When a (110)-oriented cubic Ta2VRh surface (Fm-3m) is calculated with r2SCAN, the workfunction is 4.64 eV.